Compound & Symmetry & Theory & Remark & Result \\
\hline
Hf2Pd9Zn & P4/mmm & r2SCAN meta-GGA & - & permittivity at 633 nm (ε1) 19; permittivity at 633 nm (ε2) 33 \\
Ga1 Ge1 Ni2 & No. 4 & r2SCAN meta-GGA & - & interband ε2 (0.5 eV) 46; interband ε2 (0.75 eV) 18; interband ε2 (1 eV) 18; interband ε2 (1.25 eV) 36; interband ε2 (1.5 eV) 38; interband ε2 (2 eV) 24 \\
N1 O1 Sn1 & No. 12 & r2SCAN+rVV10 & - & mean Bader basin volume (Sn) 24.2 Å³; mean Bader basin volume (O) 13.2 Å³; mean Bader basin volume (N) 18.0 Å³ \\
VMo2Si & Ama2 & r2SCAN meta-GGA & metallic, and in good metals electrons carry most of the heat & bulk over shear modulus 1.75; longitudinal sound speed 7.37 km/s; transverse sound speed 4.20 km/s; mean sound speed 4.67 km/s; Debye temperature 577 K; minimum lattice thermal conductivity 1.5 W/(m K) \\
TlZnPdF6 & Imma & r2SCAN meta-GGA & - & sizes of spin moments (with spin-orbit coupling, Pd) 0.53 μB \\
Mg2 Zn9 Zr1 & No. 166 & r2SCAN meta-GGA & - & resistivity times mean free path along worst axis 28.0 ×10⁻¹⁶ Ω m² \\
C1 K1 O5 U1 & No. 194 & r2SCAN+U & - & formation energy -2.58 eV per atom \\
Mg2 Sn2 Zn1 & No. 72 & r2SCAN meta-GGA & - & interband ε2 (0.5 eV) 79; interband ε2 (0.75 eV) 46; interband ε2 (1 eV) 35; interband ε2 (1.25 eV) 26; interband ε2 (1.5 eV) 23; interband ε2 (2 eV) 28 \\
BaCu(SeO3)2 & Pmn21 & r2SCAN meta-GGA & - & electron effective mass 3.50 electron masses \\
Na2CaZrO4 & P2/m & HSE06 hybrid DFT & - & calculated band gap 5.10 eV \\
Co3 Cu1 Zr2 & No. 194 & r2SCAN meta-GGA & - & log moment slope with log volume 1.57; hydrostatic bulk modulus 148 GPa \\
La2GeSe & Pmmn & r2SCAN+rVV10 & - & interband ε2 (0.5 eV) 22; interband ε2 (0.75 eV) 17; interband ε2 (1 eV) 15; interband ε2 (1.25 eV) 12; interband ε2 (1.5 eV) 11; interband ε2 (2 eV) 8.7 \\
Cs4YNp3S8 & R-3m & r2SCAN+rVV10 & - & mean Bader basin volume (Cs) 36.0 Å³; mean Bader basin volume (Y) 15.0 Å³; mean Bader basin volume (Np) 21.4 Å³; mean Bader basin volume (S) 32.0 Å³ \\
Cu1 Hf2 Mn1 & No. 123 & r2SCAN meta-GGA & - & mean Bader basin volume (Hf) 16.3 Å³; mean Bader basin volume (Mn) 18.4 Å³; mean Bader basin volume (Cu) 18.3 Å³ \\
Fe1 Ni3 & No. 59 & r2SCAN meta-GGA & - & resistivity times mean free path along worst axis 9.69 ×10⁻¹⁶ Ω m²; spin polarisation of current 79 % \\
Cu2 V1 Zn3 & No. 123 & r2SCAN meta-GGA & - & states at the Fermi level 0.23 per eV per atom \\
CaRh2GeSi & I4mm & r2SCAN meta-GGA & - & electrons per atom (filled shells, Si 3p) 2.9; band centre from the Fermi level (filled shells, Si 3p) -3.85 eV \\
B1 C1 W3 & No. 63 & r2SCAN meta-GGA & - & shear modulus 174 GPa; Young's modulus 449 GPa; Poisson ratio 0.29; density 16.4 g/cm³; hydrostatic bulk modulus 353 GPa; universal anisotropy index 0.24 \\
In1 Sn3 Zr5 & No. 193 & r2SCAN meta-GGA & - & electrons per atom (filled shells, Sn 5s) 1.3; band centre from the Fermi level (filled shells, Sn 5s) -7.67 eV; electrons per atom (filled shells, Sn 5p) 2.9; band centre from the Fermi level (filled shells, Sn 5p) -2.52 eV \\
In1 Ni9 Sn2 & No. 123 & r2SCAN meta-GGA & - & log moment slope with log volume 1.72; hydrostatic bulk modulus 181 GPa \\
CdF$_{2}$·2H$_{2}$O & No. 12 & r2SCAN+rVV10 & - & electron mass (along b) 0.46 m_e; electron mass (at 19° from the normal to the ab plane) 0.50 m_e; electron mass (at 19° from a) 0.53 m_e \\
F8 H2 Na2 Ru1 & No. 12 & HSE06 hybrid DFT & - & calculated band gap 2.57 eV \\
CaIrF$_{6}$·2H$_{2}$O & No. 14 & r2SCAN meta-GGA & - & mean spins with what they induce (Ir) 1 μB \\
Ir2 Ni1 Se4 & No. 227 & r2SCAN meta-GGA & - & states at the Fermi level per eV per atom of its element (Ni 3d) 1.12; states at the Fermi level per eV per atom of its element (Ir 5d) 0.46; states at the Fermi level per eV per atom of its element (Se 4p) 0.36 \\